According to PBEsol, WSe2: monolayer WSe2 with 2 Nb added, and 1 Se and 2 W removed, structure 6375b6 has an energy from the start of -3.61 eV.
According to r2SCAN meta-GGA, In$_{2}$NiLa (space group #63) has a density of 7.80 g/cm³, an energy above competing phases of 16 meV/atom, a cohesive energy of 3.86 eV/atom and a states at Fermi level of 0.60 per eV per atom.
According to DFT (PBE), BaCaMg2Si2 (space group P4/nmm) has a magnetic moment of 0.0 μB/atom.
At the HSE06 with charge correction, and PBE+U band edges corrected to HSE06 level, magnesium complexed with phosphorus in Ga$_{35}$In$_{1}$N$_{36}$ shows a level above the valence edge of 1.104 eV and a luminescence energy of 1.72 eV.